First-principles data

Q: What does r²SCAN-D4/SMD//B3LYP-D4 give for Ge–Ge bond oxidation in Ge(GeH$_{3}$)$_{2}$(OH)-GeH$_{3}$ (a germanium cluster model) by H$_{2}$SO$_{5}$ in aqueous solution (one-step oxidation by 1 molar preassociated etchant with 3 added explicit waters) (remark: this method missed its lab check)?
A: The relative Gibbs energy of the pre-reactive complex (25 °C, separated reactants as zero) is 7.2 kJ mol⁻¹, the activation Gibbs energy ΔG‡ with respect to separated reactants, 2 Ge–O bonds forming as Ge–Ge and O–O bonds break, with H transfer, 25 °C is 53.7 kJ mol⁻¹ and the ΔG of the product complex vs. separated reactants (25 °C) is -368.8 kJ mol⁻¹.

Q: What does ωB97M-V/SMD//B3LYP-D4 give for the breaking of the Al-O bond in a cluster model of Al$_{2}$O$_{3}$, AlF$_{2}$(H$_{2}$O)-OAl(OH)$_{2}$(H$_{2}$O), on reaction with F⁻ in the aqueous phase (3 extra explicit H2O, [etchant] = 1 M, incoming ligand coordinates to the metal first) (remark: this method missed its lab check; includes the metal's uptake of water; the metal may hold too few waters; forms with a further bridge, which can be much lower, were left out)?
A: The relative Gibbs energy of the pre-reactive complex (25 °C, separated reactants as zero) is -25.3 kJ mol⁻¹ and the ΔG of the product complex vs. separated reactants (25 °C) is -41.3 kJ mol⁻¹.

Task: estimate the PBE0-D3(BJ)/SMD//B3LYP-D4 result for the aqueous cleavage of the Si-As bond of SiH2(OH)-AsH2 (a cluster model of arsenic-doped silicon) by HF2⁻ with NH4⁺ (reactants plus 3 explicit H2O, preformed etchant complex conc. 1 M, associative mechanism) (remark: this method missed its lab check).
Answer: relative Gibbs energy of the pre-reactive complex (25 °C, separated reactants as zero) 16.2 kJ mol⁻¹, free energy of TS1 (Si–F formation with H transfer) relative to the isolated reactants at 25 °C 50.2 kJ mol⁻¹, G$_{rel}$ of the intermediate (adduct, 25 °C, separated reactants as reference) 37.8 kJ mol⁻¹ and ΔG of the product complex vs. separated reactants (25 °C) -57.0 kJ mol⁻¹

Q: What does ωB97M-V/C-PCM//B3LYP-D4 give for HF$_{2}$⁻-mediated Si–N bond scission in the SiCN model cluster SiF$_{3}$-NHCH$_{3}$ in water (3 additional explicit water molecules, 1 M etchant, associative mechanism) (remark: this method missed its lab check)?
A: The relative Gibbs energy of the pre-reactive complex (25 °C, separated reactants as zero) is 32.4 kJ mol⁻¹, the relative free energy ΔG of the adduct IM1 at 25 °C (separated reactants taken as zero) is -15.6 kJ mol⁻¹, the Gibbs energy ΔG at 25 °C of transition state 2 (2 hydrogen transfers) referenced to infinitely separated reactants is 1.1 kJ mol⁻¹, the Gibbs free energy of the second intermediate (adduct) relative to the separated reactants at 25 °C is -42.9 kJ mol⁻¹, the Gibbs free energy of TS3 (Si-F bond formation) relative to the separated reactants at 25 °C is -29.2 kJ mol⁻¹ and the ΔG(INT3, adduct) vs. separated reactants at 25 °C is -104.6 kJ mol⁻¹.

Q: What does ωB97M-V/SMD//B3LYP-D4 give for the aqueous cleavage of the Si-O bond of Si(OH)3-OB(OH)3⁻ (a cluster model of borosilicate glass) by HF2⁻ with NH4⁺ (reactants plus 3 explicit H2O, preformed etchant complex conc. 1 M, associative mechanism) (remark: this method missed its lab check)?
A: The relative Gibbs energy of the pre-reactive complex (25 °C, separated reactants as zero) is 4.2 kJ mol⁻¹, the ΔG of TS1 for Si-F bond formation at 25 °C with respect to the separate reactants is 43.3 kJ mol⁻¹, the relative free energy ΔG of the adduct IM1 at 25 °C (separated reactants taken as zero) is 28.2 kJ mol⁻¹, the ΔG(separated reactants → TS2) at 25 °C (H transfer) is 46.5 kJ mol⁻¹, the Gibbs free energy of the second intermediate (adduct) relative to the separated reactants at 25 °C is 14.9 kJ mol⁻¹ and the ΔG of the product complex vs. separated reactants (25 °C) is -2.1 kJ mol⁻¹.

Q: What does r²SCAN-D4/SMD//B3LYP-D4 give for the aqueous-phase reaction of H$_{3}$PO$_{4}$, aided by H$_{3}$O⁺, with the silicon nitride model compound Si(NH$_{2}$)$_{2}$F-N(SiH$_{3}$)$_{2}$ to break the Si–N bond (reactants plus 3 explicit H2O, preformed etchant complex conc. 1 M, associative mechanism) (remark: this method missed its lab check)?
A: The relative Gibbs energy of the pre-reactive complex (25 °C, separated reactants as zero) is -3.3 kJ mol⁻¹, the relative free energy ΔG of the adduct IM1 at 25 °C (separated reactants taken as zero) is -30.8 kJ mol⁻¹, the ΔG(separated reactants → TS2) at 25 °C (H transfer) is -30.0 kJ mol⁻¹, the Gibbs free energy of the second intermediate (adduct) relative to the separated reactants at 25 °C is -65.9 kJ mol⁻¹, the ΔG(INT3, adduct) vs. separated reactants at 25 °C is -83.8 kJ mol⁻¹ and the ΔG of adduct intermediate IM4 with respect to the separate reactants at 25 °C is -84.6 kJ mol⁻¹.

Task: estimate the ωB97M-V/C-PCM//B3LYP-D4 result for neutral hydrolysis in water of the Sc–O bond in the Sc silicate cluster model Sc(OH)$_{2}$(H$_{2}$O)–OSi(OH)$_{3}$ (hydrolyzed in pure water, 3 more waters included explicitly) (remark: this method missed its lab check; includes the metal's uptake of water; the metal may hold too few waters; forms with a further bridge, which can be much lower, were left out).
Answer: relative Gibbs energy of the pre-reactive complex (25 °C, separated reactants as zero) -60.0 kJ mol⁻¹, transition-state Gibbs energy with respect to the separated reactants (Sc–O scission, 25 °C) -5.0 kJ mol⁻¹ and ΔG of the product complex vs. separated reactants (25 °C) -40.2 kJ mol⁻¹

Q: What does ωB97M-V/SMD//B3LYP-D4 give for aqueous H$_{2}$O$_{2}$/HF oxidation of the Si-H bond, with Si(SiH$_{3}$)$_{2}$(OH)-H as a cluster model of silicon (3 extra explicit H2O, preassociated etchant at 1 mol/L, multistep oxidation) (remark: this method missed its lab check)?
A: The relative Gibbs energy of the pre-reactive complex (25 °C, separated reactants as zero) is 17.6 kJ mol⁻¹, the G$_{rel}$ of the intermediate (adduct, 25 °C, separated reactants as reference) is 67.6 kJ mol⁻¹, the Gibbs energy of TS II relative to the separated reactants, H–O bond formation, Si–H bond cleavage, O–O bond cleavage and 3 H transfers, 25 °C is 115.3 kJ mol⁻¹ and the ΔG of the product complex vs. separated reactants (25 °C) is -422.8 kJ mol⁻¹.

Q: What does r²SCAN-D4/SMD//B3LYP-D4 give for the aqueous cleavage of the Si-Ge bond of SiH2(GeH3)-GeH3 (a cluster model of SiGe) by HF (1 further explicit water, etchant at 1 mol/L, associative path) (remark: this method missed its lab check)?
A: The relative Gibbs energy of the pre-reactive complex (25 °C, separated reactants as zero) is 28.2 kJ mol⁻¹, the G$_{rel}$ of the intermediate (adduct, 25 °C, separated reactants as reference) is 127.4 kJ mol⁻¹ and the ΔG$_{TS2}$ (Si-Ge breaking + H transfer, T = 25 °C, relative to the free reactants) is 133.3 kJ mol⁻¹.

Q: What does PBE0-D3(BJ)/SMD//B3LYP-D4 give for the aqueous cleavage of the Si-O bond of Si(OH)3-OSO2OH (a cluster model of SiO2 in sulfuric acid) by OH⁻ with N(CH3)4⁺ (reactants plus 3 explicit H2O, preformed etchant complex conc. 1 M, associative mechanism) (remark: this method missed its lab check)?
A: The relative Gibbs energy of the pre-reactive complex (25 °C, separated reactants as zero) is -142.9 kJ mol⁻¹, the ΔG of TS1 for Si-O bond formation at 25 °C with respect to the separate reactants is -97.6 kJ mol⁻¹, the G$_{rel}$ of the intermediate (adduct, 25 °C, separated reactants as reference) is -111.4 kJ mol⁻¹ and the ΔG of the product complex vs. separated reactants (25 °C) is -153.7 kJ mol⁻¹.

Task: estimate the ωB97M-V/SMD//B3LYP-D4 result for the aqueous oxidation of the Si-H bond of SiH3-H by ClO⁻ (3 further explicit waters, etchant at 1 mol/L, multistep oxidation) (remark: this method missed its lab check).
Answer: relative Gibbs energy of the pre-reactive complex (25 °C, separated reactants as zero) 36.8 kJ mol⁻¹, G$_{rel}$ of the intermediate (adduct, 25 °C, separated reactants as reference) 49.7 kJ mol⁻¹, second-transition-state Gibbs free energy relative to the reactant asymptote, H-O forms, Si-H breaks and O-Cl breaks, 25 °C 93.8 kJ mol⁻¹ and ΔG of the product complex vs. separated reactants (25 °C) -377.0 kJ mol⁻¹

Task: estimate the PBE0-D3(BJ)/SMD//B3LYP-D4 result for aqueous etching of the B–O linkage of the cluster B(OH)F-OSi(OH)$_{3}$, modelling borosilicate glass, by HF in combination with H$_{3}$PO$_{4}$ (reactants plus 3 explicit H2O, preformed etchant complex conc. 1 M, associative mechanism) (remark: this method missed its lab check).
Answer: relative Gibbs energy of the pre-reactive complex (25 °C, separated reactants as zero) 11.1 kJ mol⁻¹, free energy of TS1 (B–F formation with H transfer) relative to the isolated reactants at 25 °C 32.3 kJ mol⁻¹, relative free energy ΔG of the adduct IM1 at 25 °C (separated reactants taken as zero) -9.7 kJ mol⁻¹, Gibbs energy ΔG at 25 °C of transition state 2 (2 hydrogen transfers) referenced to infinitely separated reactants 5.1 kJ mol⁻¹, Gibbs free energy of the second intermediate (adduct) relative to the separated reactants at 25 °C -22.7 kJ mol⁻¹ and ΔG of the product complex vs. separated reactants (25 °C) -19.7 kJ mol⁻¹

Q: What does DLPNO-CCSD(T)/CBS//B3LYP-D4 plus ωB97M-V/SMD solvation give for Si–Ge bond oxidation in SiH$_{2}$(GeH$_{3}$)-GeH$_{3}$ (SiGe model cluster) by aqueous HO$_{2}$⁻ (additional explicit waters: none, etchant: 1 mol/L, oxidation mechanism: stepwise) (remark: this method missed its lab check; with so few waters the separated reactants lie too high, so the etchant seems too reactive)?
A: The relative Gibbs energy of the pre-reactive complex (25 °C, separated reactants as zero) is 24.2 kJ mol⁻¹, the G$_{rel}$ of the intermediate (adduct, 25 °C, separated reactants as reference) is -15.8 kJ mol⁻¹, the Gibbs free energy change from the free reactants to the second transition state (Ge–O bond forms as the Si–Ge and O–O bonds break) at 25 °C is 5.7 kJ mol⁻¹ and the ΔG of the product complex vs. separated reactants (25 °C) is -434.6 kJ mol⁻¹.

Q: What does PBE0-D3(BJ)/SMD//B3LYP-D4 give for H$_{3}$PO$_{4}$-induced splitting of SiF$_{3}$-OSi(OH)$_{3}$ (SiO$_{2}$ model cluster) at its Si–O bond under aqueous conditions (6 additional explicit water molecules, 1 M etchant, associative mechanism) (remark: this method missed its lab check)?
A: The relative Gibbs energy of the pre-reactive complex (25 °C, separated reactants as zero) is 17.8 kJ mol⁻¹, the relative free energy ΔG of the adduct IM1 at 25 °C (separated reactants taken as zero) is 8.3 kJ mol⁻¹, the ΔG of TS2 vs. separated reactants (Si–O formation, 25 °C) is 28.7 kJ mol⁻¹, the Gibbs free energy of the second intermediate (adduct) relative to the separated reactants at 25 °C is 13.4 kJ mol⁻¹, the relative Gibbs energy of the third transition state (hydrogen transfer, 25 °C, separated reactants = 0) is 31.0 kJ mol⁻¹ and the ΔG(INT3, adduct) vs. separated reactants at 25 °C is 24.1 kJ mol⁻¹.

Q: What does PBE0-D3(BJ)/SMD//B3LYP-D4 give for the aqueous-phase reaction of HF$_{2}$⁻ and NH$_{4}$⁺ with the silicon cluster model SiHF$_{2}$-SiH$_{3}$ that breaks the Si–Si bond (reactants plus 3 explicit H2O, preformed etchant complex conc. 1 M, associative mechanism) (remark: this method missed its lab check)?
A: The relative Gibbs energy of the pre-reactive complex (25 °C, separated reactants as zero) is 26.9 kJ mol⁻¹, the ΔG of TS1 for Si-F bond formation at 25 °C with respect to the separate reactants is 30.5 kJ mol⁻¹, the relative free energy ΔG of the adduct IM1 at 25 °C (separated reactants taken as zero) is -0.7 kJ mol⁻¹, the Gibbs energy change from the separated reactants to transition state 2 (formation of the Si–F bond accompanied by hydrogen transfer) at 25 °C is 40.4 kJ mol⁻¹, the Gibbs free energy of the second intermediate (adduct) relative to the separated reactants at 25 °C is 34.9 kJ mol⁻¹ and the ΔG$_{rel}$(TS3) vs. separated reactants, Si-Si dissociation, 25 °C is 67.9 kJ mol⁻¹.

Q: What does ωB97M-V/SMD//B3LYP-D4 give for scission of the Si-O bond of Si(OH)$_{3}$-OSi(CH$_{3}$)$_{3}$ by water with the help of H$_{3}$PO$_{4}$ in aqueous medium, with Si(OH)$_{3}$-OSi(CH$_{3}$)$_{3}$ a cluster model of a silylated oxide or low-k film (3 additional explicit water molecules, 1 M etchant, associative mechanism) (remark: this method missed its lab check)?
A: The relative Gibbs energy of the pre-reactive complex (25 °C, separated reactants as zero) is 19.2 kJ mol⁻¹, the free energy of TS1 (Si–O formation with H transfer) relative to the isolated reactants at 25 °C is 76.2 kJ mol⁻¹, the relative free energy ΔG of the adduct IM1 at 25 °C (separated reactants taken as zero) is 68.3 kJ mol⁻¹, the Gibbs energy ΔG at 25 °C of transition state 2 (2 hydrogen transfers) referenced to infinitely separated reactants is 82.2 kJ mol⁻¹, the Gibbs free energy of the second intermediate (adduct) relative to the separated reactants at 25 °C is 81.0 kJ mol⁻¹ and the ΔG of the product complex vs. separated reactants (25 °C) is 36.1 kJ mol⁻¹.

Q: What does ωB97M-V/SMD//B3LYP-D4 give for the Si–Si cleavage step in silicon wet etching by aqueous HF/acetic acid (cluster model SiH$_{2}$(SiH$_{3}$)-SiH$_{3}$) (reactants plus 3 explicit H2O, preformed etchant complex conc. 1 M, associative mechanism) (remark: this method missed its lab check)?
A: The relative Gibbs energy of the pre-reactive complex (25 °C, separated reactants as zero) is 27.3 kJ mol⁻¹.

Task: estimate the ωB97M-V/C-PCM//B3LYP-D4 result for the aqueous cleavage of the Si-O bond of Si(OH)3-OGe(OH)3 (a cluster model of SiGe's oxide) by OH⁻ with N(CH3)4⁺ (reactants plus 3 explicit H2O, preformed etchant complex conc. 1 M, associative mechanism) (remark: this method missed its lab check).
Answer: relative Gibbs energy of the pre-reactive complex (25 °C, separated reactants as zero) -39.0 kJ mol⁻¹, free energy of TS1 (Si–O formation with H transfer) relative to the isolated reactants at 25 °C 5.2 kJ mol⁻¹, G$_{rel}$ of the intermediate (adduct, 25 °C, separated reactants as reference) -23.5 kJ mol⁻¹, Gibbs energy at 25 °C of the second transition state, where the silicon–oxygen bond breaks, referenced to infinitely separated reactants 4.6 kJ mol⁻¹ and ΔG of the product complex vs. separated reactants (25 °C) -20.2 kJ mol⁻¹

Task: estimate the PBE0-D3(BJ)/SMD//B3LYP-D4 result for SiF$_{3}$-SiH$_{3}$ + HF + H$_{3}$O⁺ (aqueous Si–Si cleavage, Si cluster model) (reactants plus 3 explicit H2O, preformed etchant complex conc. 1 M, associative mechanism) (remark: this method missed its lab check).
Answer: relative Gibbs energy of the pre-reactive complex (25 °C, separated reactants as zero) 32.7 kJ mol⁻¹, free energy of TS1 (Si–F formation with H transfer) relative to the isolated reactants at 25 °C 41.5 kJ mol⁻¹, G$_{rel}$ of the intermediate (adduct, 25 °C, separated reactants as reference) 42.6 kJ mol⁻¹, free energy of the second transition state (Si–Si bond breaking with hydrogen transfer) with respect to the isolated reactants at 25 °C 142.3 kJ mol⁻¹ and ΔG of the product complex vs. separated reactants (25 °C) -59.0 kJ mol⁻¹

Task: estimate the ωB97M-V/C-PCM//B3LYP-D4 result for the aqueous cleavage of the Si-O bond of Si(CH$_{3}$)$_{2}$-O in the ring Si(CH$_{3}$)$_{2}$O(SiH$_{2}$O)$_{2}$ (a cluster model of a low-k organosilicate) by HF$_{2}$⁻ (3 additional explicit water molecules, 1 M etchant, associative mechanism) (remark: this method missed its lab check).
Answer: relative Gibbs energy of the pre-reactive complex (25 °C, separated reactants as zero) 36.4 kJ mol⁻¹, ΔG of TS1 for Si-F bond formation at 25 °C with respect to the separate reactants 94.0 kJ mol⁻¹, G$_{rel}$ of the intermediate (adduct, 25 °C, separated reactants as reference) 71.1 kJ mol⁻¹, ΔG$_{TS2}$ (Si-O breaking + H transfer, T = 25 °C, relative to the free reactants) 69.0 kJ mol⁻¹ and ΔG of the product complex vs. separated reactants (25 °C) 21.2 kJ mol⁻¹

Task: estimate the LC-ωPBE-D3(BJ)/SMD//B3LYP-D4 result for the aqueous cleavage of the Ti-O bond of Ti(OH)3-OTi(OH)3 (a cluster model of TiO2) by H3PO4 (1 further explicit water, etchant at 1 mol/L, a path on which the metal first binds the new group) (remark: this method missed its lab check; includes the metal's uptake of water; the metal may hold too few waters; forms with a further bridge, which can be much lower, were left out).
Answer: relative Gibbs energy of the pre-reactive complex (25 °C, separated reactants as zero) -9.8 kJ mol⁻¹, ΔG of TS1 for Ti-O bond formation at 25 °C with respect to the separate reactants -5.8 kJ mol⁻¹, G(first intermediate) − G(separated reactants) at 25 °C (intermediate with the bond intact and a new non-water group on the metal) -43.8 kJ mol⁻¹, ΔG(separated reactants → TS2) at 25 °C (H transfer) 3.5 kJ mol⁻¹, relative Gibbs energy ΔG of INT2 (bond uncleaved, incoming non-water group bound to the metal, 25 °C, separated reactants as zero) -26.7 kJ mol⁻¹ and Gibbs free energy of TS3 (Ti-O bond formation) relative to the separated reactants at 25 °C 0.3 kJ mol⁻¹

Q: What does ωB97M-V/SMD//B3LYP-D4 give for the aqueous cleavage of the Ti-N bond of Ti(NH2)3-NHTi(NH2)3 (a cluster model of a nitrogen-rich nitride of Ti) by water (hydrolyzed in pure water, 3 more waters included explicitly) (remark: this method missed its lab check; includes the metal's uptake of water; the metal may hold too few waters; forms with a further bridge, which can be much lower, were left out)?
A: The relative Gibbs energy of the pre-reactive complex (25 °C, separated reactants as zero) is -389.3 kJ mol⁻¹ and the transition-state Gibbs energy with respect to the separated reactants (Ti–N scission, 25 °C) is -359.4 kJ mol⁻¹.

Task: estimate the PBE0-D3(BJ)/SMD//B3LYP-D4 result for the aqueous oxidation of the Si-Si bond of SiH(SiH3)2-SiH3 (a cluster model of silicon) by HO2⁻ (1 further explicit water, etchant at 1 mol/L, multistep oxidation) (remark: this method missed its lab check; with so few waters the separated reactants lie too high, so the etchant seems too reactive).
Answer: relative Gibbs energy of the pre-reactive complex (25 °C, separated reactants as zero) 35.0 kJ mol⁻¹, Gibbs energy change on forming the intermediate (bond not yet broken) from the isolated reactants at 25 °C 8.2 kJ mol⁻¹, relative Gibbs energy of TS2 at 25 °C (forming Si–O, breaking Si–Si and O–O, separated reactants = 0) 24.0 kJ mol⁻¹ and ΔG of the product complex vs. separated reactants (25 °C) -466.9 kJ mol⁻¹

Task: estimate the PBE0-D3(BJ)/SMD//B3LYP-D4 result for H$_{3}$PO$_{4}$-induced splitting of Al(OH)$_{2}$(H$_{2}$O)-OAl(OH)$_{2}$(H$_{2}$O) (Al$_{2}$O$_{3}$ model cluster) at its Al–O bond under aqueous conditions (3 extra explicit H2O, [etchant] = 1 M, incoming ligand coordinates to the metal first) (remark: this method missed its lab check; includes the metal's uptake of water; the metal may hold too few waters; forms with a further bridge, which can be much lower, were left out).
Answer: relative Gibbs energy of the pre-reactive complex (25 °C, separated reactants as zero) -46.1 kJ mol⁻¹ and ΔG of TS1 for Al-O bond formation at 25 °C with respect to the separate reactants -18.6 kJ mol⁻¹